Simulation summary

r2SCAN run on trigonal HfZr3As4 (P3m1) finished: states at Fermi level with spin-orbit coupling = 0.32 per eV per atom
r2SCAN run on tetragonal Ru2MoGa (P4/mmm), recoil-free γ-ray resonance absorption by ruthenium-99 finished: isomer shift against Ru metal (Ru) = -0.26 mm/s, quadrupole coupling (Ru) = 0.14 mm/s, field gradient Vzz (Ru) = 1.81 ×10²¹ V/m², field gradient's asymmetry (Ru) = 0.00
r2SCAN run on monoclinic Fe5As (C2/m) finished: states at the Fermi level per eV per atom of its element (Fe 3d) = 0.53, states at the Fermi level per eV per atom of its element (As 4s) = 0.044, states at the Fermi level per eV per atom of its element (As 4p) = 0.27
r2SCAN run on Y5BSe4 (I4/m) finished: formation energy = -1.78 eV/atom
HSE06 run on Ag4Cu2F9 (C2/c) finished: calculated gap of one spin = 3.33 eV
r2SCAN run on triclinic Ta6S (P-1) finished: mean interband ε2 from 800 to 2500 nm = 44
r2SCAN+U shifted to the HSE06 gap run on triclinic V(SO4)F (P-1) finished: refractive index at long wavelengths = 1.71, electronic permittivity = 2.92, refractive index at 589 nm = 1.74, birefringence at long wavelengths = 0.065, birefringence at 589 nm = 0.076, Abbe number = 26
r2SCAN run on monoclinic Ba4Rh2In3 (C2/m) finished: resistivity times mean free path along worst axis = 52.0 ×10⁻¹⁶ Ω m², spin polarisation of current = 13 %
r2SCAN run on orthorhombic Sc6AsS4 (Cmcm) finished: nearest neighbours (Sc–S) = 2.48 Å, nearest neighbours (Sc–As) = 2.69 Å
r2SCAN run on tetragonal PdCu3 (I4/mmm) finished: states at the Fermi level per eV per atom of its element (Pd 4d) = 0.21, states at the Fermi level per eV per atom of its element (Cu 3d) = 0.12
r2SCAN run on Mg3In2Sn3 (C2) finished: reflectance (450 nm) = 81 %, reflectance (550 nm) = 80 %, reflectance (633 nm) = 81 %, reflectance (650 nm) = 81 %
r2SCAN run on triclinic BaCu(CO3)2 (P-1) finished: electron density of states mass = 16 m_e, effective density of conduction states at 300 K = 1.6e+21 per cm³, distance to the next conduction band of its spin = 3.02 eV, hole mass = 3.6 m_e, hole density of states mass = 4.3 m_e, effective density of valence states at 300 K = 2.3e+20 per cm³
r2SCAN+rVV10 run on monoclinic TlInS (P21/m) finished: field gradient Vzz (Tl) = -9.68 ×10²¹ V/m², field gradient's asymmetry (Tl) = 0.94, field gradient Vzz (In) = -11.4 ×10²¹ V/m², field gradient's asymmetry (In) = 0.06, quadrupole coupling size (In) = 212 MHz, highest NQR line (In) = 35.4 MHz
r2SCAN+rVV10 run on α-sodium hydroxide finished: quadrupole coupling size (O) = 8.99 MHz, highest NQR line (O) = 2.70 MHz, field gradient Vzz (H) = 4.63 ×10²¹ V/m², field gradient's asymmetry (H) = 0.01, quadrupole coupling size (H) = 0.320 MHz, highest NQR line (H) = 0.241 MHz
r2SCAN run on tetragonal SrZnIn6 (P4/mmm) finished: electrons per atom (filled shells, Zn 3d) = 10, band centre from the Fermi level (filled shells, Zn 3d) = -7.82 eV, electrons per atom (filled shells, In 5s) = 1.2, band centre from the Fermi level (filled shells, In 5s) = -5.89 eV, electrons per atom (filled shells, In 5p) = 2.3, band centre from the Fermi level (filled shells, In 5p) = -3.25 eV
r2SCAN+rVV10 shifted to the HSE06 gap run on Cs2TlSb (P21/m) finished: calculated onset above band gap = 0.06 eV, onset of direct absorption at 10 per μm = 1.58 eV, direct absorption at 589 nm = 24 per μm, efficiency of an ideal solar cell 0.5 μm thick by direct absorption = 25.0 %
r2SCAN run on monoclinic Nd3Si2S8I (C2/c) finished: electron mass (at 3° from [10−1]) = 1.6 m_e, electron mass (along b) = 1.7 m_e, electron mass (at 18° from [101]) = 1.9 m_e
r2SCAN+U run on orthorhombic K2NaTiF6 (Immm) finished: hole mass (along c) = 19 m_e, hole mass (along a) = 34 m_e, hole mass (along b) = 43 m_e
r2SCAN run on rhombohedral Sc4CoIr2Zn (R-3m) finished: field gradient Vzz (Co) = 0.50 ×10²¹ V/m², field gradient's asymmetry (Co) = 0.00, quadrupole coupling size (Co) = 5.06 MHz, highest NQR line (Co) = 1.08 MHz, field gradient Vzz (Zn) = -0.55 ×10²¹ V/m², field gradient's asymmetry (Zn) = 0.00
r2SCAN run on BaMgPt2Ga (I-4m2) finished: quadrupole coupling size (Mg) = 2.90 MHz, highest NQR line (Mg) = 0.870 MHz
r2SCAN+rVV10 run on tetragonal RbAl(NH2)4 (P4/n) finished: calculated least direct gap = 3.84 eV
r2SCAN run on cubic Zr4Zn2N (Fd-3m) (remark: metallic, and in good metals electrons carry most of the heat) finished: bulk over shear modulus = 2.43, longitudinal sound speed = 5.46 km/s, transverse sound speed = 2.82 km/s, mean sound speed = 3.15 km/s, Debye temperature = 364 K, minimum lattice thermal conductivity = 0.93 W/(m K)
r2SCAN+rVV10 run on orthorhombic PbS (lead sulfide) (Cmcm) finished: energy above hull = 19 meV/atom, cohesive energy = 3.74 eV/atom, density = 7.70 g/cm³, formation energy with spin-orbit coupling = -0.543 eV/atom [measured: PbS (Fm-3m): cohesive energy = 570 kJ/mol (heats of formation), formation enthalpy = -100 kJ/mol (298 K); PbS (phase not stated): density = 7500 kg/m³ (cubic)]
r2SCAN run on rhombohedral Ag2TiI6O18 (R-3) finished: energy above hull = 1 meV/atom, cohesive energy = 3.17 eV/atom, density = 5.58 g/cm³, formation energy with spin-orbit coupling = -0.596 eV/atom